DFT results

vdW-DF3-opt1 run on Pd₅Al₃ (P6₃/mcm, #193), V_Al (q = 0) center, 32-atom cell, Al-rich (remark: doubtful: it includes the strain energy of another functional's geometry) finished: formation energy = 2.77 eV
SevenNet-0 (machine-learned potential) run on Zr₂TiMo₃N₆ (P312, #149), V_Mo (q = 0) center (site 2 of 3), 36-atom cell, from the pure elements finished: formation energy = 1.98 eV
vdW-DF2 run on ZrAgZnSn (Pmmm, #47), V_Zr (q = 0) center, 32-atom cell, from the pure elements (remark: doubtful: it includes the strain energy of another functional's geometry) finished: formation energy = 1.00 eV
DFT (r2SCAN) run on GaAl₃N₃As (P3m1, #156), V_As (q = 0) center, 32-atom cell, from the pure elements finished: formation energy = -0.34 eV